[DFT (r2SCAN)] V2W3Bi in I4/mmm: V/N = 18.0 Å³/atom
[DFT (r2SCAN)] Mg4ZnS5 in I4/m, (001) surface: specific surface energy = 0.48 J/m^2
[DFT (PBEsol)] Sc4Ge2C in I4/mmm: crystal density = 4.32 g/cm3, signed distance to the hull of all other phases (positive above) = 23 meV/atom, DOS at E_F = 0.11 per eV per atom
[hybrid DFT (HSE06)] neodymium tantalate (NdTaO4) in P21/c (remark: 4f levels left out): calculated smallest valence-to-conduction band separation at the same k-point = 5.35 eV
[DFT (r2SCAN)] AlTi6O3 in P63/mmc: crystal density = 4.85 g/cm3, signed distance to the hull of all other phases (positive above) = 23 meV/atom, E_coh per atom = 5.86 eV atom⁻¹, DOS at E_F = 0.25 per eV per atom
[DFT (r2SCAN)] Ti2BN in Cmcm: formation enthalpy = -1.44 eV atom⁻¹
[derived from a search for surface states (r2SCAN)] GaAl3O6 in P-1: fraction of the bulk semilocal band gap retained at the surface = 95 %
[DFT (r2SCAN)] Sc2Nb2F13 in P1: formation enthalpy = -3.63 eV atom⁻¹
[r2SCAN+rVV10] SbAs7S6 in Pm: crystal density = 3.65 g/cm3, E_coh per atom = 3.18 eV atom⁻¹
[DFT (r2SCAN)] La3Ta2N6 in I4/mmm: formation enthalpy = -1.64 eV atom⁻¹
[DFT (PBEsol)] Sm2Tc3Ga in P63/mmc: B_0 = 151 GPa
[DFT (r2SCAN)] copper metavanadate (CuV2O6) in P21/c, (201) slab: VBM depth below vacuum = 8.41 eV
[DFT (r2SCAN)] Mg2P7Br in P-31m: V/N = 28.9 Å³/atom
[DFT (r2SCAN)] Cs2Mo3O10 in C2/c, neutral vacant oxygen site: total magnetic moment difference (cell with one vacancy minus perfect cell) = 0.00 μB
[DFT (r2SCAN)] Ta8SbSe in P4: V/N = 18.8 Å³/atom
[r2SCAN+rVV10] Sb23O30F3 in Cm: calculated band gap = 2.32 eV